First-principles data

Au2P2Se3S in Cm
functional: MS-B86bl
remark: doubtful: it includes the strain energy of another functional's geometry
mixing energy relative to AuPS2 and AuPSe2 in the Pm structure: 19.14 meV atom⁻¹

VMoIrAu in Pmmm, no. 47, in the VMoIrRh lattice
functional: WC
density of electronic states g(E) within roughly 0.2 eV on either side of the Fermi level: 0.735 states/eV per atom
Fermi-surface average of vF: 3.699 10⁵ m/s

Mg3ZnSe4 in R-3m
functional: DFT-PBEsol
remark: without LO-TO splitting
highest-frequency Γ mode without LO–TO splitting: 327 cm⁻¹

MgSi in P21/m, no. 11
functional: r2SCAN+D3(BJ)
density of electronic states g(E) within roughly 0.2 eV on either side of the Fermi level: 0.195 states/eV per atom
Fermi-surface average of vF: 7.038 10⁵ m/s